Computed values

At the DFT-r2SCAN level, pyrochlore gadolinium hafnate shows a phonon contribution to the Helmholtz free energy (T = 50 K) of 58 meV atom⁻¹, a phonon contribution to the Helmholtz free energy (T = 100 K) of 56 meV atom⁻¹, a phonon contribution to the Helmholtz free energy (T = 200 K) of 43 meV atom⁻¹, a phonon contribution to the Helmholtz free energy (T = 298 K) of 22 meV atom⁻¹, a phonon contribution to the Helmholtz free energy (T = 600 K) of -79 meV atom⁻¹ and a phonon contribution to the Helmholtz free energy (T = 1000 K) of -268 meV atom⁻¹.

At the DFT-r2SCAN level, CuZnRhF6 (space group P42nm) shows a phonon contribution to the Helmholtz free energy (T = 50 K) of 47 meV atom⁻¹, a phonon contribution to the Helmholtz free energy (T = 100 K) of 44 meV atom⁻¹, a phonon contribution to the Helmholtz free energy (T = 200 K) of 31 meV atom⁻¹, a phonon contribution to the Helmholtz free energy (T = 298 K) of 9 meV atom⁻¹, a phonon contribution to the Helmholtz free energy (T = 600 K) of -100 meV atom⁻¹ and a phonon contribution to the Helmholtz free energy (T = 1000 K) of -301 meV atom⁻¹.

According to DFT-r2SCAN, NaTa3O8 (space group Ibam) has a phonon contribution to the Helmholtz free energy (T = 50 K) of 70 meV atom⁻¹, a phonon contribution to the Helmholtz free energy (T = 100 K) of 68 meV atom⁻¹, a phonon contribution to the Helmholtz free energy (T = 200 K) of 59 meV atom⁻¹, a phonon contribution to the Helmholtz free energy (T = 298 K) of 42 meV atom⁻¹, a phonon contribution to the Helmholtz free energy (T = 600 K) of -44 meV atom⁻¹ and a phonon contribution to the Helmholtz free energy (T = 1000 K) of -213 meV atom⁻¹.

According to r2SCAN+rVV10, LaScSb (space group I4/mmm) has a phonon contribution to the Helmholtz free energy (T = 50 K) of 23 meV atom⁻¹, a phonon contribution to the Helmholtz free energy (T = 100 K) of 17 meV atom⁻¹, a phonon contribution to the Helmholtz free energy (T = 200 K) of -7 meV atom⁻¹, a phonon contribution to the Helmholtz free energy (T = 298 K) of -43 meV atom⁻¹, a phonon contribution to the Helmholtz free energy (T = 600 K) of -197 meV atom⁻¹ and a phonon contribution to the Helmholtz free energy (T = 1000 K) of -462 meV atom⁻¹.

At the DFT-r2SCAN level, Ba7Nb(BO3)6 (space group R-3) shows a phonon contribution to the Helmholtz free energy (T = 50 K) of 81 meV atom⁻¹, a phonon contribution to the Helmholtz free energy (T = 100 K) of 79 meV atom⁻¹, a phonon contribution to the Helmholtz free energy (T = 200 K) of 67 meV atom⁻¹, a phonon contribution to the Helmholtz free energy (T = 298 K) of 47 meV atom⁻¹, a phonon contribution to the Helmholtz free energy (T = 600 K) of -46 meV atom⁻¹ and a phonon contribution to the Helmholtz free energy (T = 1000 K) of -221 meV atom⁻¹.

At the DFT-r2SCAN level, Pt6Si5 (space group P21/m) shows a phonon contribution to the Helmholtz free energy (T = 50 K) of 37 meV atom⁻¹, a phonon contribution to the Helmholtz free energy (T = 100 K) of 33 meV atom⁻¹, a phonon contribution to the Helmholtz free energy (T = 200 K) of 15 meV atom⁻¹, a phonon contribution to the Helmholtz free energy (T = 298 K) of -14 meV atom⁻¹, a phonon contribution to the Helmholtz free energy (T = 600 K) of -142 meV atom⁻¹ and a phonon contribution to the Helmholtz free energy (T = 1000 K) of -371 meV atom⁻¹.

At the r2SCAN+rVV10 level, UH12C8O6 (space group P-1) shows a phonon contribution to the Helmholtz free energy (T = 50 K) of 206 meV atom⁻¹, a phonon contribution to the Helmholtz free energy (T = 100 K) of 205 meV atom⁻¹, a phonon contribution to the Helmholtz free energy (T = 200 K) of 199 meV atom⁻¹, a phonon contribution to the Helmholtz free energy (T = 298 K) of 190 meV atom⁻¹, a phonon contribution to the Helmholtz free energy (T = 600 K) of 141 meV atom⁻¹ and a phonon contribution to the Helmholtz free energy (T = 1000 K) of 41 meV atom⁻¹.

At the DFT-r2SCAN level, Li5GaO4 (space group Pbca) shows a phonon contribution to the Helmholtz free energy (T = 50 K) of 77 meV atom⁻¹, a phonon contribution to the Helmholtz free energy (T = 100 K) of 76 meV atom⁻¹, a phonon contribution to the Helmholtz free energy (T = 200 K) of 71 meV atom⁻¹, a phonon contribution to the Helmholtz free energy (T = 298 K) of 60 meV atom⁻¹, a phonon contribution to the Helmholtz free energy (T = 600 K) of -9 meV atom⁻¹ and a phonon contribution to the Helmholtz free energy (T = 1000 K) of -154 meV atom⁻¹.

At the r2SCAN+rVV10 level, Tl4HgBr6 (space group P4/mnc) shows a phonon contribution to the Helmholtz free energy (T = 50 K) of 9 meV atom⁻¹, a phonon contribution to the Helmholtz free energy (T = 100 K) of -3 meV atom⁻¹, a phonon contribution to the Helmholtz free energy (T = 200 K) of -45 meV atom⁻¹, a phonon contribution to the Helmholtz free energy (T = 298 K) of -98 meV atom⁻¹, a phonon contribution to the Helmholtz free energy (T = 600 K) of -307 meV atom⁻¹ and a phonon contribution to the Helmholtz free energy (T = 1000 K) of -643 meV atom⁻¹.

According to DFT-r2SCAN, Sr2ZrO4 (space group Pbam) has a phonon contribution to the Helmholtz free energy (T = 50 K) of 54 meV atom⁻¹, a phonon contribution to the Helmholtz free energy (T = 100 K) of 53 meV atom⁻¹, a phonon contribution to the Helmholtz free energy (T = 200 K) of 42 meV atom⁻¹, a phonon contribution to the Helmholtz free energy (T = 298 K) of 23 meV atom⁻¹, a phonon contribution to the Helmholtz free energy (T = 600 K) of -74 meV atom⁻¹ and a phonon contribution to the Helmholtz free energy (T = 1000 K) of -260 meV atom⁻¹.

At the DFT-r2SCAN level, chalcopyrite AgGaS2 (space group I-42d) shows a phonon contribution to the Helmholtz free energy (T = 50 K) of 35 meV atom⁻¹, a phonon contribution to the Helmholtz free energy (T = 100 K) of 30 meV atom⁻¹, a phonon contribution to the Helmholtz free energy (T = 200 K) of 9 meV atom⁻¹, a phonon contribution to the Helmholtz free energy (T = 298 K) of -21 meV atom⁻¹, a phonon contribution to the Helmholtz free energy (T = 600 K) of -157 meV atom⁻¹ and a phonon contribution to the Helmholtz free energy (T = 1000 K) of -396 meV atom⁻¹.

According to DFT-r2SCAN, CoCrS3 (space group P21/m) has a phonon contribution to the Helmholtz free energy (T = 50 K) of 48 meV atom⁻¹, a phonon contribution to the Helmholtz free energy (T = 100 K) of 47 meV atom⁻¹, a phonon contribution to the Helmholtz free energy (T = 200 K) of 37 meV atom⁻¹, a phonon contribution to the Helmholtz free energy (T = 298 K) of 18 meV atom⁻¹, a phonon contribution to the Helmholtz free energy (T = 600 K) of -81 meV atom⁻¹ and a phonon contribution to the Helmholtz free energy (T = 1000 K) of -271 meV atom⁻¹.

At the r2SCAN+rVV10 level, HgIn4As4Se (space group R3m) shows a phonon contribution to the Helmholtz free energy (T = 50 K) of 24 meV atom⁻¹, a phonon contribution to the Helmholtz free energy (T = 100 K) of 17 meV atom⁻¹, a phonon contribution to the Helmholtz free energy (T = 200 K) of -9 meV atom⁻¹, a phonon contribution to the Helmholtz free energy (T = 298 K) of -47 meV atom⁻¹, a phonon contribution to the Helmholtz free energy (T = 600 K) of -206 meV atom⁻¹ and a phonon contribution to the Helmholtz free energy (T = 1000 K) of -476 meV atom⁻¹.

At the DFT-r2SCAN level, PrMn2Si2 (space group I4/mmm) shows a phonon contribution to the Helmholtz free energy (T = 50 K) of 38 meV atom⁻¹, a phonon contribution to the Helmholtz free energy (T = 100 K) of 36 meV atom⁻¹, a phonon contribution to the Helmholtz free energy (T = 200 K) of 21 meV atom⁻¹, a phonon contribution to the Helmholtz free energy (T = 298 K) of -4 meV atom⁻¹, a phonon contribution to the Helmholtz free energy (T = 600 K) of -123 meV atom⁻¹ and a phonon contribution to the Helmholtz free energy (T = 1000 K) of -339 meV atom⁻¹.

At the DFT-r2SCAN level, BaBiO2Cl (space group Cmcm) shows a phonon contribution to the Helmholtz free energy (T = 50 K) of 40 meV atom⁻¹, a phonon contribution to the Helmholtz free energy (T = 100 K) of 35 meV atom⁻¹, a phonon contribution to the Helmholtz free energy (T = 200 K) of 16 meV atom⁻¹, a phonon contribution to the Helmholtz free energy (T = 298 K) of -13 meV atom⁻¹, a phonon contribution to the Helmholtz free energy (T = 600 K) of -143 meV atom⁻¹ and a phonon contribution to the Helmholtz free energy (T = 1000 K) of -373 meV atom⁻¹.

According to DFT-r2SCAN, LuPt2Si2 (space group P4/nmm) has a phonon contribution to the Helmholtz free energy (T = 50 K) of 34 meV atom⁻¹, a phonon contribution to the Helmholtz free energy (T = 100 K) of 29 meV atom⁻¹, a phonon contribution to the Helmholtz free energy (T = 200 K) of 8 meV atom⁻¹, a phonon contribution to the Helmholtz free energy (T = 298 K) of -23 meV atom⁻¹, a phonon contribution to the Helmholtz free energy (T = 600 K) of -161 meV atom⁻¹ and a phonon contribution to the Helmholtz free energy (T = 1000 K) of -402 meV atom⁻¹.

At the r2SCAN+U level, SnVO4 (space group Cmmm) shows a phonon contribution to the Helmholtz free energy (T = 50 K) of 73 meV atom⁻¹, a phonon contribution to the Helmholtz free energy (T = 100 K) of 72 meV atom⁻¹, a phonon contribution to the Helmholtz free energy (T = 200 K) of 66 meV atom⁻¹, a phonon contribution to the Helmholtz free energy (T = 298 K) of 52 meV atom⁻¹, a phonon contribution to the Helmholtz free energy (T = 600 K) of -24 meV atom⁻¹ and a phonon contribution to the Helmholtz free energy (T = 1000 K) of -179 meV atom⁻¹.

According to r2SCAN+rVV10, Cr2Se3S (space group P3m1) has a phonon contribution to the Helmholtz free energy (T = 50 K) of 38 meV atom⁻¹, a phonon contribution to the Helmholtz free energy (T = 100 K) of 36 meV atom⁻¹, a phonon contribution to the Helmholtz free energy (T = 200 K) of 21 meV atom⁻¹, a phonon contribution to the Helmholtz free energy (T = 298 K) of -5 meV atom⁻¹, a phonon contribution to the Helmholtz free energy (T = 600 K) of -124 meV atom⁻¹ and a phonon contribution to the Helmholtz free energy (T = 1000 K) of -340 meV atom⁻¹.

At the DFT-r2SCAN level, Pb2CrO5 (basic lead chromate) (space group C2/m) shows a phonon contribution to the Helmholtz free energy (T = 50 K) of 58 meV atom⁻¹, a phonon contribution to the Helmholtz free energy (T = 100 K) of 53 meV atom⁻¹, a phonon contribution to the Helmholtz free energy (T = 200 K) of 36 meV atom⁻¹, a phonon contribution to the Helmholtz free energy (T = 298 K) of 9 meV atom⁻¹, a phonon contribution to the Helmholtz free energy (T = 600 K) of -108 meV atom⁻¹ and a phonon contribution to the Helmholtz free energy (T = 1000 K) of -319 meV atom⁻¹.

At the DFT-r2SCAN level, BaCl2·2H2O (space group P21/c) shows a phonon contribution to the Helmholtz free energy (T = 50 K) of 159 meV atom⁻¹, a phonon contribution to the Helmholtz free energy (T = 100 K) of 156 meV atom⁻¹, a phonon contribution to the Helmholtz free energy (T = 200 K) of 143 meV atom⁻¹, a phonon contribution to the Helmholtz free energy (T = 298 K) of 124 meV atom⁻¹, a phonon contribution to the Helmholtz free energy (T = 600 K) of 34 meV atom⁻¹ and a phonon contribution to the Helmholtz free energy (T = 1000 K) of -131 meV atom⁻¹.

At the DFT-r2SCAN level, ScCrN2 (space group R-3m) shows a phonon contribution to the Helmholtz free energy (T = 50 K) of 76 meV atom⁻¹, a phonon contribution to the Helmholtz free energy (T = 100 K) of 76 meV atom⁻¹, a phonon contribution to the Helmholtz free energy (T = 200 K) of 71 meV atom⁻¹, a phonon contribution to the Helmholtz free energy (T = 298 K) of 60 meV atom⁻¹, a phonon contribution to the Helmholtz free energy (T = 600 K) of -8 meV atom⁻¹ and a phonon contribution to the Helmholtz free energy (T = 1000 K) of -154 meV atom⁻¹.

According to DFT-r2SCAN, RuSiP3O11 (space group R-3c) has a phonon contribution to the Helmholtz free energy (T = 50 K) of 101 meV atom⁻¹, a phonon contribution to the Helmholtz free energy (T = 100 K) of 100 meV atom⁻¹, a phonon contribution to the Helmholtz free energy (T = 200 K) of 94 meV atom⁻¹, a phonon contribution to the Helmholtz free energy (T = 298 K) of 82 meV atom⁻¹, a phonon contribution to the Helmholtz free energy (T = 600 K) of 16 meV atom⁻¹ and a phonon contribution to the Helmholtz free energy (T = 1000 K) of -121 meV atom⁻¹.

At the DFT-r2SCAN level, Ba4InNbO8 (space group Cmmm) shows a phonon contribution to the Helmholtz free energy (T = 50 K) of 48 meV atom⁻¹, a phonon contribution to the Helmholtz free energy (T = 100 K) of 45 meV atom⁻¹, a phonon contribution to the Helmholtz free energy (T = 200 K) of 30 meV atom⁻¹, a phonon contribution to the Helmholtz free energy (T = 298 K) of 6 meV atom⁻¹, a phonon contribution to the Helmholtz free energy (T = 600 K) of -107 meV atom⁻¹ and a phonon contribution to the Helmholtz free energy (T = 1000 K) of -315 meV atom⁻¹.

At the r2SCAN+rVV10 level, ZnAl2TeSe3 (space group P1) shows a phonon contribution to the Helmholtz free energy (T = 50 K) of 34 meV atom⁻¹, a phonon contribution to the Helmholtz free energy (T = 100 K) of 30 meV atom⁻¹, a phonon contribution to the Helmholtz free energy (T = 200 K) of 10 meV atom⁻¹, a phonon contribution to the Helmholtz free energy (T = 298 K) of -20 meV atom⁻¹, a phonon contribution to the Helmholtz free energy (T = 600 K) of -154 meV atom⁻¹ and a phonon contribution to the Helmholtz free energy (T = 1000 K) of -390 meV atom⁻¹.

At the r2SCAN+rVV10 level, C2H13B11KNO (space group C2/m) shows a phonon contribution to the Helmholtz free energy (T = 50 K) of 190 meV atom⁻¹, a phonon contribution to the Helmholtz free energy (T = 100 K) of 189 meV atom⁻¹, a phonon contribution to the Helmholtz free energy (T = 200 K) of 185 meV atom⁻¹, a phonon contribution to the Helmholtz free energy (T = 298 K) of 178 meV atom⁻¹, a phonon contribution to the Helmholtz free energy (T = 600 K) of 137 meV atom⁻¹ and a phonon contribution to the Helmholtz free energy (T = 1000 K) of 45 meV atom⁻¹.

At the DFT-r2SCAN level, HgBeSe2 (space group I-42d) shows a phonon contribution to the Helmholtz free energy (T = 50 K) of 36 meV atom⁻¹, a phonon contribution to the Helmholtz free energy (T = 100 K) of 31 meV atom⁻¹, a phonon contribution to the Helmholtz free energy (T = 200 K) of 9 meV atom⁻¹, a phonon contribution to the Helmholtz free energy (T = 298 K) of -23 meV atom⁻¹, a phonon contribution to the Helmholtz free energy (T = 600 K) of -162 meV atom⁻¹ and a phonon contribution to the Helmholtz free energy (T = 1000 K) of -405 meV atom⁻¹.

At the r2SCAN+rVV10 level, C8H12S2 (space group Cmce) shows a phonon contribution to the Helmholtz free energy (T = 50 K) of 226 meV atom⁻¹, a phonon contribution to the Helmholtz free energy (T = 100 K) of 225 meV atom⁻¹, a phonon contribution to the Helmholtz free energy (T = 200 K) of 219 meV atom⁻¹, a phonon contribution to the Helmholtz free energy (T = 298 K) of 211 meV atom⁻¹, a phonon contribution to the Helmholtz free energy (T = 600 K) of 168 meV atom⁻¹ and a phonon contribution to the Helmholtz free energy (T = 1000 K) of 76 meV atom⁻¹.

According to DFT-r2SCAN, NaErO2 (space group R-3m) has a phonon contribution to the Helmholtz free energy (T = 50 K) of 52 meV atom⁻¹, a phonon contribution to the Helmholtz free energy (T = 100 K) of 50 meV atom⁻¹, a phonon contribution to the Helmholtz free energy (T = 200 K) of 39 meV atom⁻¹, a phonon contribution to the Helmholtz free energy (T = 298 K) of 19 meV atom⁻¹, a phonon contribution to the Helmholtz free energy (T = 600 K) of -81 meV atom⁻¹ and a phonon contribution to the Helmholtz free energy (T = 1000 K) of -271 meV atom⁻¹.

According to r2SCAN+rVV10, defect chalcopyrite mercury gallium telluride has a phonon contribution to the Helmholtz free energy (T = 50 K) of 20 meV atom⁻¹, a phonon contribution to the Helmholtz free energy (T = 100 K) of 12 meV atom⁻¹, a phonon contribution to the Helmholtz free energy (T = 200 K) of -17 meV atom⁻¹, a phonon contribution to the Helmholtz free energy (T = 298 K) of -58 meV atom⁻¹, a phonon contribution to the Helmholtz free energy (T = 600 K) of -227 meV atom⁻¹ and a phonon contribution to the Helmholtz free energy (T = 1000 K) of -511 meV atom⁻¹.

According to r2SCAN+rVV10, Rb4HgBi2 (space group R-3m) has a phonon contribution to the Helmholtz free energy (T = 50 K) of 7 meV atom⁻¹, a phonon contribution to the Helmholtz free energy (T = 100 K) of -7 meV atom⁻¹, a phonon contribution to the Helmholtz free energy (T = 200 K) of -50 meV atom⁻¹, a phonon contribution to the Helmholtz free energy (T = 298 K) of -106 meV atom⁻¹, a phonon contribution to the Helmholtz free energy (T = 600 K) of -323 meV atom⁻¹ and a phonon contribution to the Helmholtz free energy (T = 1000 K) of -670 meV atom⁻¹.

At the DFT-r2SCAN level, CsLi2(OH)3 (space group P21/m) shows a phonon contribution to the Helmholtz free energy (T = 50 K) of 139 meV atom⁻¹, a phonon contribution to the Helmholtz free energy (T = 100 K) of 137 meV atom⁻¹, a phonon contribution to the Helmholtz free energy (T = 200 K) of 127 meV atom⁻¹, a phonon contribution to the Helmholtz free energy (T = 298 K) of 111 meV atom⁻¹, a phonon contribution to the Helmholtz free energy (T = 600 K) of 30 meV atom⁻¹ and a phonon contribution to the Helmholtz free energy (T = 1000 K) of -125 meV atom⁻¹.

According to DFT-r2SCAN, Y3ScO6 (space group R-3) has a phonon contribution to the Helmholtz free energy (T = 50 K) of 62 meV atom⁻¹, a phonon contribution to the Helmholtz free energy (T = 100 K) of 61 meV atom⁻¹, a phonon contribution to the Helmholtz free energy (T = 200 K) of 53 meV atom⁻¹, a phonon contribution to the Helmholtz free energy (T = 298 K) of 37 meV atom⁻¹, a phonon contribution to the Helmholtz free energy (T = 600 K) of -48 meV atom⁻¹ and a phonon contribution to the Helmholtz free energy (T = 1000 K) of -217 meV atom⁻¹.